First-principles data

Ti solute atom at the [1-10]-axis Σ3 symmetric tilt CSL boundary on the (111) plane of bcc Mo, substituting for Mo 2.9 Å from the boundary plane, one solute atom per 0.69 nm²
functional: r2SCAN
remark: this method missed its lab check
energy change on moving the solute from a substitutional site in bulk Mo to the segregation site: 0.21 eV